Within r2SCAN, substitutional nitrogen on the oxygen site in Ra$_2$FeTaO$_6$ (Fm$\bar{3}$m) (1 in every 24 substituted) (remark: not the ground state) is found to have a total magnetization of the cell of 19 Bohr magnetons and a largest local spin magnetic moment μ$_{spin}$ of 4.085 Bohr magnetons.
Within optB88-vdW, ScAgTiSeS3 (C2/m) (remark: doubtful: it includes the strain energy of another functional's geometry) is found to have an enthalpy of mixing ΔH$_{mix}$ from the Imma end members ScAgTiS$_4$ and ScAgTiSe$_4$ of 5.540 meV per atom.
a NbAu$_2$Ag(110) slab (P4/mmm) (4.1 Å thin film) was studied in PBEsol, where its E$_{vac}$ − E$_F$ equals 4.5 eV.
Within PBEsol, a Ti$_2$TaMo$_2$(0001) slab (R$\bar{3}$m) (13.9 Å thin film) is found to have an E$_{vac}$ − E$_F$ of 3.7 eV.